Crystal  Case  Theory  Remark  Result
Si(100)-(2×1):H with one H bonded to each Si of every dimer  those unreacted Si-H bonds that were held in place (6 per cell) around the step Si-H* + HfCp(NMe2)3 → Si-Hf(C5H5)(NMe2)2* + HNMe2, slab model with a cell area of 1.2 nm²  finite-field PBEsol  not checked against measurements; each bond is taken as a local mode  total IR intensity of their stretching modes before the reaction step (electric field normal to the surface) 82 km/mol
α-cristobalite SiO2(101) with 4.9 single silanols per nm²  those unreacted O-H bonds that were held in place (4 per cell) around the step O-Ru(C5H5)* + H2O + H2O → O-Ru(OH)* + CpH + H2O (earlier: RuCp2 binds at O-H and loses Cp as CpH), 1.6 nm² cell  finite-field PBEsol  not checked against measurements; the product may have lower forms; each bond is taken as a local mode  total IR absorption intensity of these bonds' stretches in the step's product state (E-field along the surface normal) 24 km/mol
amorphous HfO₂ with 6.7 OH/nm²  those unreacted O-H bonds that were held in place (3 per cell) around the step O-H* + MoO2Cl2 → O-MoO2Cl* + HCl, slab model with a cell area of 1.2 nm²  finite-field PBEsol  not checked against measurements; one small patch, and a learned potential made the glass; each bond is taken as a local mode  total IR intensity of their stretching modes before the reaction step (electric field normal to the surface) 294 km/mol